Computed values

Compound, Symmetry, Functional, Remark, Result
ZnZr6Mg, P4/mmm, r2SCAN meta-GGA, -, number of electrons in occupied 4d states per Zr atom 3.3; EF-referenced center of mass of the occupied Zr 4d partial DOS -1.23 eV; number of electrons in occupied 3d states per Zn atom 9.9; EF-referenced center of mass of the occupied Zn 3d partial DOS -6.71 eV
Ru4SrP12, Im-3, r2SCAN meta-GGA, -, imaginary part of the interband dielectric function at 0.5 eV 24; imaginary part of the interband dielectric function at 0.75 eV 22; imaginary part of the interband dielectric function at 1 eV 15; imaginary part of the interband dielectric function at 1.25 eV 8.0; imaginary part of the interband dielectric function at 1.5 eV 7.2; imaginary part of the interband dielectric function at 2 eV 4.2
neltnerite (Mn6CaSiO12), -, r2SCAN+U, -, bulk modulus B 181 GPa
SbP2O6F2, P-3, r2SCAN+rVV10, -, E_form -2.19 eV per atom
C13H21NO2S2, P2_1, r2SCAN+rVV10, -, density of states effective mass for electrons 7.5 m₀; NC (300 K) 5.1e+20 per cm³; E_CB2 − E_CB1 0.00 eV; mh* 16 m₀; hole density-of-states effective mass 14 m₀; effective valence band density of states (300 K) 1.4e+21 per cm³
MnSbS3, Pnma, r2SCAN+rVV10, -, maximum sphere-projected spin moment 3.55 Bohr magnetons; E(best non-AM order) − E(best AM order) -67 meV per magnetic atom
NbLaSr2O6, C2/m, r2SCAN meta-GGA, -, volume 15.2 A^3/atom
ZrScBa2S6, P2_1/c, r2SCAN+rVV10, -, DOS at the Fermi level 0.79 per eV per atom
Hf3NbZn2, P4/mmm, r2SCAN meta-GGA, elastically unstable, ρ_calc 11.3 g cm⁻³
Al7AgCa2, P4mm, r2SCAN meta-GGA, -, imaginary part of the interband dielectric function at 0.5 eV 34; imaginary part of the interband dielectric function at 0.75 eV 37; imaginary part of the interband dielectric function at 1 eV 34; imaginary part of the interband dielectric function at 1.25 eV 22; imaginary part of the interband dielectric function at 1.5 eV 25; imaginary part of the interband dielectric function at 2 eV 34
HfZr2P2, P4/mbm, r2SCAN meta-GGA, -, number of electrons in occupied 5d states per Hf atom 3.1; EF-referenced center of mass of the occupied Hf 5d partial DOS -2.48 eV; number of electrons in occupied 4d states per Zr atom 3.2; EF-referenced center of mass of the occupied Zr 4d partial DOS -2.86 eV; number of electrons in occupied 3p states per P atom 3.7; EF-referenced center of mass of the occupied P 3p partial DOS -4.58 eV
BaAgAuSb2, P4/nmm, r2SCAN+rVV10, -, reflectance at 450 nm 46 %; reflectance at 550 nm 42 %; reflectance at 633 nm 40 %; reflectance at 650 nm 40 %